Crystal; System; Theory; Remark; Result
amorphous GeSe; reaction Ge-Ge + HCl → Ge-Cl + H-Ge of one molecule with one Ge-Ge bond, at one 2.5 Å bond picked as typical, with the attacked Ge bonded to 3 Se and 1 Ge, and the leaving Ge to 4 Ge at angles of 82°, 107° and 112° to the bond, in the product; r2SCAN+rVV10; a learned potential made the glass; "Bader effective charge of the Ge being attacked 1.17 e; leaving Ge Bader charge 0.35 e; net Bader charge on the reacting molecule's Cl -0.56 e; Bader charge on the transferred H atom -0.29 e"
vitreous GeSe2; reaction Ge-Se + NH3 → Ge-NH2 + H-Se of one molecule with one Ge-Se bond, in the transition-state structure for one 2.37 Å bond of the attacked GeSe4 unit, selected for a low-energy TS, the leaving Se bridging 2 Ge at an angle of 101°; r2SCAN+rVV10; "a learned potential made the glass; a higher saddle may lie on the way"; "Bader effective charge of the Ge being attacked 1.33 e; leaving Se Bader charge -0.14 e; net Bader charge on the reacting molecule's N -1.31 e; Bader charge on the transferred H atom -0.06 e"
vitreous GeO2; reaction Ge-O + NH3 → Ge-NH2 + H-O of one molecule with one Ge-O bond, at one 1.76 Å bond picked as typical, with the attacked Ge bonded to O at 1.74, O at 1.75, O at 1.76 and O at 1.77 Å, and the leaving O to 2 Ge at an angle of 126° to the bond, before the molecule comes; r2SCAN+rVV10; a learned potential made the glass; "Bader effective charge of the Ge being attacked 2.51 e; leaving O Bader charge -1.25 e"